Computed values

| formula | symmetry | theory | remark | result |
|---|---|---|---|---|
| LiLa2SbO6 | P21/c | r²SCAN | - | second-order elastic constant C46 4.0 GPa |
| Fe₅Sr₆O₁₅ | #1 | r2SCAN+U | - | second-order elastic constant C11 152 GPa; second-order elastic constant C12 75.2 GPa; second-order elastic constant C13 78.2 GPa; second-order elastic constant C22 149 GPa; second-order elastic constant C23 67.8 GPa; second-order elastic constant C33 151 GPa |
| GaBiS₃ | #40 | r2SCAN+rVV10 | elastically unstable | second-order elastic constant C11 81.4 GPa; second-order elastic constant C12 15.8 GPa; second-order elastic constant C13 18.2 GPa; second-order elastic constant C22 30.6 GPa; second-order elastic constant C23 13.9 GPa; second-order elastic constant C33 47.4 GPa |
| Mg₃Ca₅ | #65 | r²SCAN | - | second-order elastic constant C11 26.9 GPa; second-order elastic constant C12 20.7 GPa; second-order elastic constant C13 19.6 GPa; second-order elastic constant C22 41.2 GPa; second-order elastic constant C23 5.1 GPa; second-order elastic constant C33 47.9 GPa |